DFT results

With r²SCAN+rVV10, we obtain for substitutional Cd on the In site (next to 3 As and 1 Sb) in In₂Al₆AsSb₇ in P3m1 (1 in 6) a substitution energy of 0.72 eV. With DD-PBE0, we obtain for substitutional Au on the Ag site (site 1 of 2) in Ag₃PSe₄ in Pmn2₁ (16.7% Au) a computed widest gap near the Fermi level of 1.061 eV and a computed gap between filled and empty levels of 1.061 eV. With HSE06, we obtain for VSnSe4 in P-1 a net magnetic moment of 0.24 μB/atom. With PBEsol, we obtain for Mn₂Ag₂AsS₆ in C2/m (remark: not the ground state) a net magnetic moment of 0.29 μB/atom. Calculations on substitutional H on the O site (site 2 of 2) in PdSO₄ (palladous sulfate) in C2/c (1 in 32) with DD-RSH-CAM yield a computed gap between filled and empty levels of 4.291 eV, a net spin moment of the cell of 1 μB and a largest spin moment on one atom of 0.796 μB. Calculations on A15 V₃Pt in Pm3̄n with HSE06 yield a density of states within about 0.4 eV of the Fermi level of 0.737 states/eV per atom. Calculations on a (100)-oriented surface of Cs₂PbCl₂Br₂ in I4/mmm (14.0 Å film) with HSE06 yield a surface energy of 0.11 J/m2. With r²SCAN, we obtain for Nb substituting for Hf (13-fold site) in Hf6CoZn2 in P-62m (5.56% Nb) a lattice constant a of 7.749 Å, a lattice constant c of 3.242 Å, a mean distance from the doped site to its 13 nearest neighbours of 3.054 Å and a change in volume per atom of -0.716 %. With r²SCAN, we obtain for CaPtAs in P6̄m2 a density of states within about 0.2 eV of the Fermi level of 0.435 states/eV per atom and a mean Fermi velocity of 6.402 10⁵ m/s. Calculations on substitutional P on the Si site (next to 2 Ge and 2 Si) in Sn₅Ge₃Si₄ in Pm (1 in 8) with LDA yield a density of states within about 0.4 eV of the Fermi level of 0.158 states/eV per atom. With PBEsol, we obtain for MgCuAs in P6₃mc a lattice constant a of 4.089 Å, a lattice constant c of 6.683 Å, a density of 5.585 g/cm³, a mean distance to the nearest neighbour of 2.535 Å and a shortest distance between two atoms of 2.473 Å. With MACE-MPA-0 (machine-learned potential), we obtain for a neutral Bi vacancy defect (site 2 of 2) in Ca₃BiO₆ in R3̄ (40-atom cell, from the pure elements) a formation energy of 4.91 eV. Calculations on a neutral Se vacancy (next to 2 Mo and 1 Ti) in WTiMo2Se8 in Pmm2 (24-atom cell) with optB88-vdW yield a density of states within about 0.4 eV of the Fermi level of 0.258 states/eV per atom. Calculations on a neutral Sc vacancy (6-fold site) in Sc3BC3 in P4/mmm (28-atom cell, from the pure elements) with PET-OMat-S (machine-learned potential) yield a formation energy of 7.40 eV. Calculations on Ca₂Zn₂Bi₃ in P1̄ with r²SCAN+rVV10 (remark: doubtful: the average over energy may be far from the value at the Fermi level itself, and can even change the other way) yield a density of states within about 0.4 eV of the Fermi level of 0.116 states/eV per atom. With r²SCAN, we obtain for a (010)-oriented surface of RuCo₂Ni₂Al₅ in Amm2 (6.0 Å film) (remark: doubtful) a work function of 4.82 eV.